Formula & Theory & d(C–H) at the transition state for the bond being cleaved [angstrom] & Absolute value of the transition-state imaginary frequency, frozen slab [cm⁻¹] & Transition-state net Bader charge of the adsorbate [e] & ZPE difference between transition state and initial state [eV] \\
\hline
elementary step CHCH2OH* + * → CCH2OH* + H* on Ir(111) & rev-vdW-DF2 & 1.23 & 66 & -0.21 & -0.08 \\
CH3N* -> CH2N* + H* on RhSi(011) with the MnP structure, Si-terminated, in the b < a < c setting & rev-vdW-DF2 & 1.54 & 852 & -1.18 & -0.13 \\